First-principles data

the reaction Al(CH3)3* → Al(CH3)2* + CH3* on Al-terminated Al3Ti(110) precovered with 15.0 F per nm², 1.4 nm² cell | rev-vdW-DF2 (remark: the layer has a lower arrangement that the search missed; the saddle has no imaginary mode on a rigid slab; the surface itself rearranges; may include a further rebuilding of the surface; the saddle is mainly another motion than the bond's breaking) | breaking Al-C bond distance at the TS: 2.06 Å | q<sub>ads</sub>(TS), net Bader charge: 0.06 e | zero-point energy contribution to the forward activation barrier: 0.02 eV
the reaction Al(CH3)2Cl* → Al(CH3)Cl* + CH3* on Al/Rh-terminated RhAl(110) precovered with 3.0 PF3 per nm², 1.01 nm² cell | rev-vdW-DF2 | breaking Al-C bond distance at the TS: 3.21 Å | imaginary frequency of the transition state (magnitude, rigid slab): 60 cm^-1 | q<sub>ads</sub>(TS), net Bader charge: 0.18 e | zero-point energy contribution to the forward activation barrier: -0.04 eV
the reaction Al(CH3CH(CH2)CH3)3* → Al(CH3CH(CH2)CH3)2* + CH3CH(CH2)CH3* on Al/Ni-terminated NiAl(110) precovered with 1.2 acac per nm², 1.64 nm² cell, acac: acetylacetonate | rev-vdW-DF2 (remark: the saddle has no imaginary mode on a rigid slab) | breaking Al-C bond distance at the TS: 2.91 Å | q<sub>ads</sub>(TS), net Bader charge: 0.09 e | zero-point energy contribution to the forward activation barrier: -0.02 eV
Al(CH<sub>3</sub>)Cl* → AlCl* + CH<sub>3</sub>* on Al-terminated Ni<sub>2</sub>Al<sub>3</sub>(10-11) | rev-vdW-DF2 (remark: the barrier may be too low, as DFT didn't follow the whole path) | breaking Al-C bond distance at the TS: 2.52 Å | imaginary frequency of the transition state (magnitude, rigid slab): 83 cm^-1 | q<sub>ads</sub>(TS), net Bader charge: -0.82 e | zero-point energy contribution to the forward activation barrier: -0.02 eV
the reaction AlH(CH3)2* → AlH(CH3)* + CH3* on Al-terminated θ-CuAl2(001) precovered with 2.2 hfac per nm², 1.83 nm² cell, hfac: hexafluoroacetylacetonate | rev-vdW-DF2 (remark: counts from the reactant's rearranged layer; the search may have missed a lower arrangement of the layer) | breaking Al-C bond distance at the TS: 2.74 Å | imaginary frequency of the transition state (magnitude, rigid slab): 37 cm^-1 | zero-point energy contribution to the forward activation barrier: 0.00 eV
reaction AlCpI2* → AlI2* + (Cp)* on Al/Cu-terminated η2-CuAl(001) (axes b < c < a) | rev-vdW-DF2 | breaking Al-C bond distance at the TS: 2.53 Å | imaginary frequency of the transition state (magnitude, rigid slab): 86 cm^-1 | q<sub>ads</sub>(TS), net Bader charge: -1.23 e | zero-point energy contribution to the forward activation barrier: -0.03 eV